diamond cubic Si, nearest-neighbor H_i–Fe_i pair, charge 0, spin 3/2, about Cs symmetry, nucleus: Fe with 9 Si at 2.39 to 2.88 Å, part of the defect and with the most spin | PBEsol on HSE06 geometries | net spin within the atom's Voronoi cell: 2.156 electrons
4H-SiC, Ti_i center, 4H polytype, charge 0, spin 1, about Cs symmetry, nucleus: Si with 4 C at 1.86 to 1.98 Å and 1 Ti at 2.45 Å, 2.45 Å from the atom with the most spin, mean of 2 alike | PBEsol on HSE06 geometries (remark: the ground state is unsure) | net spin within the atom's Voronoi cell: 0.074 electrons
monoclinic HfO2 (P2_1/c, No. 14), Hf_i center, charge -1, spin 1/2, about C1 symmetry, nucleus: Hf with 7 O at 2.04 to 2.25 Å, 5.16 Å from the atom with the most spin | PBEsol on HSE06 geometries | net spin within the atom's Voronoi cell: 0.015 electrons
beta-Si3N4 (P63/m), interstitial Au, charge 0, spin 1/2, about C3h symmetry, nucleus: Si with 4 N at 1.72 to 1.75 Å, 3.09 Å from the atom with the most spin, mean of 6 alike | DD-PBE0 on HSE06 geometries | net spin within the atom's Voronoi cell: 0.002 electrons
alpha-quartz SiO2, nearest-neighbor Mg_Si–B_Si pair, charge -2, spin 1/2, about C1 symmetry, nucleus: Si with 4 O at 1.59 to 1.64 Å, 3.73 Å from the atom with the most spin | PBEsol on HSE06 geometries | net spin within the atom's Voronoi cell: 0.000 electrons
zinc-blende SiGe (F-43m), Cu on Si's site, an ordered alloy, charge -2, spin 1/2, about Cs symmetry, nucleus: Ge with 1 Cu at 2.36 Å and 3 Si at 2.38 to 2.41 Å, with the most spin | r2SCAN on HSE06 geometries | net spin within the atom's Voronoi cell: 0.176 electrons
ordered Hf0.5Zr0.5O2 (Pc, No. 7), Ti_Hf center, polar orthorhombic phase, Hf and Zr in alternate (001) planes, charge +1, spin 1/2, about C1 symmetry, nucleus: Ti with 7 O at 1.89 to 2.30 Å, part of the defect, 2.14 Å from the atom with the most spin | DD-PBE0 on HSE06 geometries (remark: a lower, rearranged state exists) | net spin within the atom's Voronoi cell: -0.037 electrons
HfSiO4 (I4_1/amd, No. 141), nearest-neighbor Va_O–Va_Hf pair, charge -3, spin 1/2, about Cs symmetry, nucleus: Hf with 8 O at 2.11 to 2.26 Å, 3.65 Å from the atom with the most spin | HSE06 hybrid DFT | net spin within the atom's Voronoi cell: 0.012 electrons | PAW-sphere s spin population of the atom: 0.001 electrons | site-projected net spin of p character (PAW sphere): 0.001 electrons | Nd↑ − Nd↓ in the atom's PAW sphere: 0.010 electrons